Simulation summary

Task: estimate the r2SCAN + one-dimensional multiphonon theory with HSE06 coupling result for interstitial N in wurtzite AlN [P63mc] (net spin 2 μB at charge +1 and 1 μB at charge 0) (remark: such values missed their lab check badly, and real capture can be far faster).
Answer: hole-capture cross section of the 0 charge state at 300 K, direct multiphonon process 4e-17 cm²

Q: What does HSE06 + one-dimensional multiphonon theory give for a zinc-on-gallium antisite neighboring a gallium-on-zinc antisite in ZnGaInO4 [P2/m] (ordered cations, spin moment of 1 μB in the +1 charge state and 0 μB in the 0 charge state, with the +1 state in a metastable geometry) (remark: other routes probably dominate; such values missed their lab check badly, and real capture can be far faster)?
A: The σn(T = 300 K) for direct multiphonon capture of an electron at a defect of charge +1 is 4.4e-23 cm², the σn(T = 450 K) for direct multiphonon capture of an electron at a defect of charge +1 is 1.1e-21 cm², the Cn (300 K, direct multiphonon capture, defect charge q = +1 before capture) is 1e-15 cm³/s and the local Arrhenius activation energy of the electron-capture cross-section σn at about 300 K, trap charge +1 before capture is 0.20 eV.

Q: What does HSE06 + one-dimensional multiphonon theory give for Be on Ga's site next to F on N's site in wurtzite GaN [P63mc] (net spin 1 μB at charge 0 and 0 μB at charge -1) (remark: one charge is never the lowest (negative U); such values missed their lab check badly, and real capture can be far faster)?
A: The σn(T = 300 K) for direct multiphonon capture of an electron at a defect of charge 0 is 1.7e-14 cm², the σn(T = 150 K) for direct multiphonon capture of an electron at a defect of charge 0 is 7.4e-15 cm², the σn(T = 450 K) for direct multiphonon capture of an electron at a defect of charge 0 is 2.3e-14 cm², the Cn (300 K, direct multiphonon capture, defect charge q = 0 before capture) is 4.4e-07 cm³/s and the local Arrhenius activation energy of the electron-capture cross-section σn at about 300 K, trap charge 0 before capture is 0.02 eV.

Q: What does HSE06 + one-dimensional multiphonon theory give for a copper atom occupying a zirconium lattice site in monoclinic ZrO2 [P21/c] (μ_tot(q = 0) = 1 μB, μ_tot(q = -1) = 0 μB) (remark: the spin is unsure; a lower electronic state was found; the host also self-traps holes; from an extrapolated curve; near or past the s-wave limit, so it only shows fast capture; such values missed their lab check badly, and real capture can be far faster)?
A: The hole-capture cross section of the -1 charge state at 300 K, direct multiphonon process is 3.1e-14 cm², the hole-capture cross section of the -1 charge state at 150 K, direct multiphonon process is 7e-14 cm², the hole-capture cross section of the -1 charge state at 450 K, direct multiphonon process is 1.9e-14 cm², the hole capture coefficient Cp at 300 K by direct multiphonon capture, initial charge state -1 is 2e-07 cm³/s and the Ea(σp) near 300 K, q = -1 before capture is -0.03 eV.